Calculated properties

Ca5Pt4 in C2/m, +0.75% biaxial strain in the (001) plane; SevenNet-0 (machine-learned potential); ΔE vs. the undeformed cell 0.469 meV per atom; average in-plane stress (tensile positive) 0.424 GPa
gahnite (zinc aluminate), +1% uniaxial strain along [110], other dimensions held; DFT (PBEsol); ΔE vs. the undeformed cell 0.914 meV per atom; uniaxial stress σ (positive in tension) 3.550 GPa
Ag2 O4 Sc1 in No. 88, -1% biaxial strain in the (001) plane; r2SCAN meta-GGA; ΔE vs. the undeformed cell 2.242 meV per atom; average in-plane stress (tensile positive) -2.842 GPa
Be1 Cl6 Ge1 K1 Na1 in No. 146, +1% biaxial strain in the (0001) plane; DFT (PBEsol); ΔE vs. the undeformed cell 0.138 meV per atom; average in-plane stress (tensile positive) 0.201 GPa
Al1 Ni4 Si3 Y2 in No. 115, +0.8% biaxial strain in the (001) plane; BEEF-vdW; ΔE vs. the undeformed cell 0.927 meV per atom; average in-plane stress (tensile positive) 1.331 GPa
Bi1 Br6 Cs2 In1 in No. 225, -2% biaxial strain in the (001) plane; DFT (PBEsol); ΔE vs. the undeformed cell 5.254 meV per atom; average in-plane stress (tensile positive) -1.000 GPa
As1 Ga1 In4 Sb4 in No. 44, -1.6% biaxial strain in the (001) plane; SOGGA (remark: doubtful); ΔE vs. the undeformed cell 3.457 meV per atom
Co5 Ir1 Ni1 in No. 65, +2% biaxial strain in the (100) plane; r2SCAN meta-GGA (remark: doubtful); ΔE vs. the undeformed cell 6.829 meV per atom; average in-plane stress (tensile positive) 4.598 GPa
MoF6 in Pnma, +1.5% uniaxial strain along [001], other dimensions held; rev-vdW-DF2; ΔE vs. the undeformed cell 0.117 meV per atom; uniaxial stress σ (positive in tension) 0.260 GPa
Si5Ge6C in P3m1, +0.75% uniaxial strain along [0001]; GFN1-xTB (tight binding); ΔE vs. the undeformed cell 0.491 meV per atom; uniaxial stress σ (positive in tension) 0.967 GPa
Ruddlesden-Popper strontium orthotitanate in No. 139, +1.5% biaxial strain in the (001) plane; rigid-ion Morse (force field); ΔE vs. the undeformed cell 3.509 meV per atom; average in-plane stress (tensile positive) 2.623 GPa
H8 Sn1 Sr2 in No. 12, +2% biaxial strain in the (001) plane, other dimensions held; PET-OMAD-S (machine-learned potential); ΔE vs. the undeformed cell 2.450 meV per atom; average in-plane stress (tensile positive) 1.307 GPa
L12 TiCo3 in No. 221, +1.5% biaxial strain in the (110) plane; MEAM (force field); ΔE vs. the undeformed cell 5.668 meV per atom; average in-plane stress (tensile positive) 5.079 GPa
As1 Ga1 S1 Zn1 in No. 160, +0.8% biaxial strain in the (0001) plane; r2SCAN meta-GGA; ΔE vs. the undeformed cell 1.391 meV per atom; average in-plane stress (tensile positive) 1.293 GPa
CaPb3 in Pm-3m, -2% biaxial strain in the (001) plane; PET-OMat-S (machine-learned potential); ΔE vs. the undeformed cell 1.821 meV per atom; average in-plane stress (tensile positive) -0.556 GPa
As2 Co2 Ti1 in No. 164, +0.5% uniaxial strain along [1-100]; MACE-MPA-0 (machine-learned potential); ΔE vs. the undeformed cell 0.119 meV per atom; uniaxial stress σ (positive in tension) 0.508 GPa
B-tantalum pentoxide in No. 15, +0.5% biaxial strain in the (001) plane; MACE-MPA-0+D3(BJ) (machine-learned potential); ΔE vs. the undeformed cell 0.502 meV per atom; average in-plane stress (tensile positive) 1.318 GPa
copper carbodiimide in No. 166, -4.5% uniaxial strain along [0001]; MACE-MPA-0 (machine-learned potential); ΔE vs. the undeformed cell 14.39 meV per atom; uniaxial stress σ (positive in tension) -9.786 GPa
MnP-type molybdenum monoarsenide, +1% biaxial strain in the (001) plane; CHGNet 0.3.0 (machine-learned potential); ΔE vs. the undeformed cell 0.957 meV per atom; average in-plane stress (tensile positive) 0.914 GPa
Mg2TiO4 in Imma, -1.6% biaxial strain in the (010) plane; PET-OMAD-S (machine-learned potential); ΔE vs. the undeformed cell 4.945 meV per atom; average in-plane stress (tensile positive) -4.551 GPa
TiCo5 in F-43m, +2.25% biaxial strain in the (001) plane; DFT-LDA; ΔE vs. the undeformed cell 11.81 meV per atom; average in-plane stress (tensile positive) 7.376 GPa
LaAlF6 in Fm-3m, +2% uniaxial strain along [110], other dimensions held; CHGNet 0.3.0 (machine-learned potential); ΔE vs. the undeformed cell 1.959 meV per atom; uniaxial stress σ (positive in tension) 1.646 GPa
Co6 Fe1 Hf2 in No. 12, +1% biaxial strain in the (010) plane; PET-OMat-S (machine-learned potential); ΔE vs. the undeformed cell 1.975 meV per atom; average in-plane stress (tensile positive) 2.441 GPa
Ba3Sc2Bi4 in C2/m, -0.75% biaxial strain in the (100) plane; r2SCAN meta-GGA; ΔE vs. the undeformed cell 0.832 meV per atom; average in-plane stress (tensile positive) -0.368 GPa